{"compound": "Al on Ru's site in amorphous Ru80P20", "system": "mean over sites", "method": "r2SCAN", "remark": "not checked against measurements; a learned potential made the glass; sites were chosen for an easy hop of the host's atom", "E_bind to an adjacent Ru vacancy (> 0 for attraction) [eV]": 0.15, "vacancy exchange barrier with a neighboring Ru vacancy [eV]": 0.48}
{"compound": "Ge dangling bond (backed by two Ge and one O) with added OH near the interface of HfO2 on Ge(001)", "system": "0.3 Å into the Ge from interface 2, the lower (001) face of Ge against HfO2", "method": "HSE06", "remark": "one site in one model; the site was built around H, so may be tight; a lower structure may be missing; the passivant also bonds to other atoms; includes a wider rearrangement of the stack; not checked against measurements", "E_bind (>0 = bound) relative to free OH•, charge 0 before and after [eV]": 3.94, "binding energy (positive if bound) relative to a free OH radical (Fermi level at the VBM of Ge) [eV]": 3.94, "binding energy (positive if bound) relative to a free OH radical (Fermi level at mid-gap of Ge) [eV]": 3.63, "binding energy (positive if bound) relative to a free OH radical (Fermi level at the CBM of Ge) [eV]": 3.30}
{"compound": "AlN(10-10), with one NH2 on each top Al and one H on each top N, after adsorbing 2.2 HCl per nm²", "system": "0.93 nm² cell", "method": "r2SCAN+rVV10", "Q_Bader (mean, before modification) of surface N that ends up bonded to 1 added H [e]": -1.55, "q_N from Bader analysis, averaged over surface N with 1 bonded added H, after modification [e]": -1.45}
{"compound": "the gas-phase dissociation RhCp(PF3)⁻ → RhCp + PF3⁻", "method": "ωB97M-V//ωB97X-D3(BJ)", "remark": "not checked against measurements", "dissociation energy D_0 [eV]": 3.87}
{"compound": "reaction Si2H6* → 2 SiH3* on Si-terminated tetragonal MoSi2(112) precovered with 16.9 Si per nm²", "system": "1.24 nm² cell", "method": "RPBE//rev-vdW-DF2", "remark": "the surface itself rearranges; the layer rearranges into a lower form than its reference; the layer has a lower arrangement that the search missed; counts from the reactant's rearranged layer", "reverse activation barrier from the separately adsorbed products [eV]": 2.66}
{"compound": "alpha-GeSe", "space_group": "Pnma", "system": "interstitial Al", "method": "r2SCAN+rVV10 with HSE06 band edges", "remark": "a lower state may be missing", "ZPL energy for hole capture by the +2 charge state [eV]": 0.84, "structural relaxation energy after a defect of charge +2 captures a hole [eV]": 0.86}
{"compound": "a-Al₂O₃ between two W(110) contacts (6.2 extra O/nm²)", "system": "Al atom (bonded to 3 O at 1.76 to 1.79 Å and 1 W at 2.81 Å; 3.3 Å from the defect's centre; 2.6 Å into the amorphous Al2O3 from the electrode's outer plane) at Cl on O's site (1.8 Å into the amorphous Al2O3 from the electrode's outer plane) in a stack", "method": "r2SCAN ΔSCF", "remark": "atoms' shifts narrowly missed their lab check; one small model of the interface; the stack has a lower, rebuilt form; includes a wider rearrangement of the stack; atoms move off their sites; the shift's zero is unsure by a few tenths of an eV; the frozen core made Al's shifts 12% off in test molecules", "Al 2p XPS peak shift toward higher binding energy relative to the mean line of defect-free a-Al₂O₃ at 3–5.5 Å from the metal [eV]": -1.99}
{"compound": "the gas-phase oxidative addition Ru(C2H5)Cp(CO) + SiH2Cl2 → RuH(SiHCl2)(C2H5)Cp(CO)", "method": "ωB97X-D3(BJ)", "remark": "the bond is only partly broken in the product", "ΔS_rxn at 298 K and 1 bar [J/(mol K)]": -181.1, "ΣZPE(products) − ΣZPE(reactants) [kJ mol⁻¹]": 11.2}
{"compound": "rock-salt TiN", "space_group": "Fm-3m", "system": "P on N's site next to a vacancy of N, in the lowest form on its migration path", "method": "PBEsol", "remark": "a rival form or path lies close; not checked against measurements", "Ω_rel [Å³]": 11.0}
{"compound": "hydroxylated m-HfO₂(-111) (2.3 terminal OH and 2.3 μ-OH per nm²)", "system": "band of the Si-O stretch of O bonded to Hf and Si (one mode per cell) at the reacting site after the step O-H* + SiMe2(NMe2)2 → O-SiMe2(NMe2)* + HNMe2, 1.3 nm² cell", "method": "rev-vdW-DF2", "remark": "the product may have lower forms", "mean length of the bonds involved in the stretch [Å]": 1.642}
{"compound": "C2H5C5H4 overlayer on Al–Co-terminated CoAl(110)", "system": "0.91 nm² cell", "method": "RPBE//rev-vdW-DF2", "remark": "not checked against measurements; lies above a mixture of thinner and denser layers in rev-vdW-DF2", "E_f per adsorbate at 3.3 nm⁻² (average, referenced to CH₄(g) and H₂(g)) [eV]": 8.68}
{"compound": "Mo(NH3)Br4 adsorbed on Mo/N-terminated β-Mo2N(001)", "method": "rev-vdW-DF2", "shortest Mo-Mo bond length at the adsorbate/surface interface [Å]": 2.92, "minimum adsorbate–surface Br–Mo distance [Å]": 2.61, "max. Mo-Br bond length (adsorbate) [Å]": 2.64, "Mo–N bond distance in the adsorbate [Å]": 2.28, "N–H bond distance in the adsorbate [Å]": 1.02}
{"compound": "bare W(110)", "system": "reaction SiH2I2 → SiH2I* + I* at a full inhibitor layer of (dimethylamino)trimethylsilane (bound by SiMe3(NMe2) → SiC5H14N* + ½ H2; 2.0 per nm²), 1.48 nm² cell", "method": "optB88-vdW//r2SCAN+rVV10", "remark": "not checked against measurements; the inhibitors move aside, over an unknown barrier; the top may be a constrained point on the way into the layer", "apparent barrier (transition state vs. separated reactants) [eV]": 0.17}
{"compound": "4H-SiC(0001), with one H on each top Si atom, after adsorbing 6.1 HF per nm²", "system": "removal of one surface atom as CF4(g), 0.98 nm² cell", "method": "r2SCAN+rVV10", "remark": "not checked against measurements; a rebuilt layer, which a real surface needn't reach; an upper bound; on the hexagonally stacked one of this polytype's two terraces", "energy required for removal at the least strongly held site found, any ligands being taken from the surface [eV]": 10.02}
{"compound": "CH3OH adsorbed on Si-terminated C54-TiSi2(111)", "method": "detailed balance with unit sticking on optB88-vdW//rev-vdW-DF2", "remark": "the same calculation in rev-vdW-DF2 missed its lab check on binding energies", "common logarithm of the desorption rate coefficient k_des in s⁻¹ at 200 °C": 11.7, "common logarithm of the desorption rate coefficient k_des in s⁻¹ at 300 °C": 12.4, "common logarithm of the desorption rate coefficient k_des in s⁻¹ at 400 °C": 12.9}
{"compound": "perovskite-phase SrTiO₃ with Hf occupying 2 of the Ti sites in 8 formula units", "system": "one quasi-random cell, stress-free, space group Cc, pseudocubic axes a ≤ b ≤ c", "method": "r2SCAN+rVV10", "remark": "this method missed its lab check; functionals give different space groups; the cell is polar, so this may be a frozen ferroelectric's response; omits the quantum motion that keeps real SrTiO3 non-polar", "a-axis soft-mode frequency [cm^-1]": 45, "soft phonon frequency for polarization along b [cm^-1]": 45, "soft TO mode frequency for E ∥ c [cm^-1]": 145, "soft-mode share of the a-axis lattice permittivity": 0.38, "soft-mode fraction of the ionic dielectric constant along b": 0.38, "soft-mode fraction of the ionic dielectric constant along c": 0.25}
{"compound": "wurtzite polymorph of ZnO", "system": "(0001) film at +2% biaxial strain", "method": "r2SCAN", "remark": "not checked against measurements", "static k value perpendicular to the c-axis at fixed strain": 9.23, "ε33^S (static)": 10.16}
{"compound": "isolated system of one neutral phosphorus atom and one neutral zinc atom", "system": "lowest electronic state found, classical scattering by the repulsive part of the potential, Zn striking P at rest, by laboratory energy", "method": "scalar-relativistic r2SCAN", "remark": "not checked against measurements", "nuclear stopping power per unit atomic number density at 311 eV [eV Å²]": 410, "nuclear stopping power per unit atomic number density at 933 eV [eV Å²]": 730, "nuclear stopping power per unit atomic number density at 3111 eV [eV Å²]": 1260, "nuclear stopping power per unit atomic number density at 9332 eV [eV Å²]": 1770}
{"compound": "reaction Ir(EtCp)(cod)* → Ir(cyclo[C(CHCH3)CHCHCHCH])(cod)* + H* on Ir(111)", "system": "cod: 1,5-cyclooctadiene", "method": "r2SCAN+rVV10//rev-vdW-DF2", "remark": "the same calculation in rev-vdW-DF2 missed its lab check", "reaction barrier measured from the adsorbed reactant [eV]": 0.43, "Ea,app (from the gas-phase reactant) [eV]": -1.22}
{"compound": "interstitial Mg in amorphous W₂N", "system": "relaxed from the largest voids, mean over sites", "method": "PBEsol on r2SCAN geometries", "remark": "not checked against measurements; a learned potential made the glass; the glass settled further at some sites", "solution energy referenced to bulk Mg [eV]": -0.32}
{"compound": "one N atom replacing one O atom in amorphous In-Zn oxide (In:Zn atomic ratio 5:1)", "system": "at an O site originally bonded to Zn at 2.04 Å, In at 2.27 Å, In at 2.32 Å, In at 2.43 Å, In at 2.53 Å, Fermi level at the conduction band minimum, against ½N2 and ½O2", "method": "r2SCAN", "remark": "a learned potential made the glass; not checked against measurements, and a related check on crystals missed; one site in one model", "charged-state formation energy (q = +1) [eV]": 4.64, "charged-state formation energy (q = -1) [eV]": 4.30}
{"compound": "SiF₄ adsorbed on the Mo(321) surface", "method": "optB88-vdW//rev-vdW-DF2", "remark": "the same calculation in rev-vdW-DF2 missed its lab check on binding energies", "harmonic free energy of adsorption at 10 Pa and 200 °C [eV]": 0.72, "harmonic free energy of adsorption at 10 Pa and 300 °C [eV]": 0.92, "harmonic free energy of adsorption at 10 Pa and 400 °C [eV]": 1.13}
{"compound": "amorphous Al2O3 with 7.2 OH per nm²", "system": "reaction [C6H6N]* + Ru(tmm)(CO)3 → [C6H6N]Ru(tmm)(CO)2* + CO (Ru(tmm)(CO)3 = tricarbonyl(trimethylenemethane)ruthenium) at a full inhibitor layer of aniline (bound by aniline + OH* → C6H6N* + H2O; 4.5 per nm²), less one molecule per cell,, 1.11 nm² cell", "method": "optB88-vdW//r2SCAN+rVV10", "remark": "not checked against measurements; an unconfirmed saddle; one patch of a glass that a learned potential made; the slab has a lower form", "apparent barrier (transition state vs. separated reactants) [eV]": 0.97, "surface reaction barrier starting from the adsorbed state [eV]": 1.64}
{"compound": "gaseous Ti(OEt)⁺", "system": "triplet, cation of: ethoxotitanium", "method": "B2GP-PLYP-D3(BJ)//ωB97X-D3(BJ)", "remark": "the singlet is spin-contaminated, so the true gap is probably about twice this", "singlet–triplet splitting ΔEST (singlet minus triplet, no ZPE) [eV]": 0.46}
{"compound": "aqueous conversion of [Fe(CH2N5)(H2O)5]⁺ (octahedral, quintet, ligand bound by 1 ring N) to [Fe(CH2N5)(H2O)4]⁺ (trigonal bipyramidal, quintet, ligand bound by 1 ring N)", "system": "balanced by liquid water; ligand, in any protonation state: 5-aminotetrazolate", "method": "r2SCAN-D4/SMD//B3LYP-D4 with no outer waters", "remark": "not checked against measurements", "ΔG°(25 °C) [kJ mol⁻¹]": 11.2}
{"compound": "amorphous mixed oxide of indium, gallium and zinc in the atomic proportions 2:1:1", "system": "O atom (neighbours Ga at 1.83 Å (which has 4 O), Zn at 2.05 Å (4 O), In at 2.10 Å (6 O), Ga at 2.25 Å (5 O)), defect-free, quenched sample 6", "method": "HSE06 ΔSCF on r2SCAN geometries", "remark": "not checked against measurements; a learned potential made the glass", "O 1s binding energy relative to the average for oxygen in the defect-free film [eV]": 0.00}
{"compound": "the gas-phase dissociation AsHF2 → AsF2 + H", "method": "CCSD(T)//ωB97X-D3(BJ)", "remark": "not checked against measurements", "bond dissociation energy at 0 K [eV]": 2.88}
{"compound": "near-interface O vacancy with added NH, for a-HfO₂ on a-In₂O₃", "system": "0.0 Å into the amorphous HfO2 from interface 1", "method": "HSE06", "remark": "one site in one model; shallow levels aren't counted; the passivant doesn't stay bonded at the defect; includes a wider rearrangement of the stack; its depth differs with its charge", "stable charge state at the VBM of amorphous In₂O₃ [e]": 4, "thermodynamically stable charge state for EF at the a-In₂O₃ CBM [e]": 0.00}
{"compound": "a parallel bilayer of MoSe2 in AbA BcB stacking", "system": "under a vertical pressure of 1 GPa, sites lettered from the bottom, anions in capitals", "method": "rev-vdW-DF2 with spin-orbit coupling", "remark": "not checked against measurements", "absolute Γ-point VBM position (referenced to the vacuum above) [eV]": -5.281, "proportion of the valence-band-edge state localised in layer 1 from the bottom [%]": 47, "proportion of the valence-band-edge state localised in layer 2 from the bottom [%]": 53, "CB edge position (0.56 of the way from the zone centre to K) vs. top vacuum level [eV]": -4.217, "proportion of the conduction-band-edge state localised in layer 1 from the bottom [%]": 60, "proportion of the conduction-band-edge state localised in layer 2 from the bottom [%]": 40}
{"compound": "alpha-quartz GeO2", "space_group": "P3121", "system": "Mg on Ge's site, charge -2, atom: Ge with 4 O at 1.69 to 1.79 Å, 3.2 Å from the defect", "method": "r2SCAN", "ground-state partial charge on germanium from Bader analysis [e]": 2.46, "Δq_Bader(Ge) relative to the pristine bulk [e]": -0.06}
{"compound": "gaseous SiH3SiH2", "method": "ωB97X-D3(BJ)", "dipole moment [D]": 0.06}
{"compound": "the gas-phase dissociative electron attachment e⁻ + RhFCl → RhCl⁻ + F", "method": "r2SCAN-D4//ωB97X-D3(BJ)", "remark": "not checked against measurements", "thermochemical threshold at 0 K [eV]": 2.58}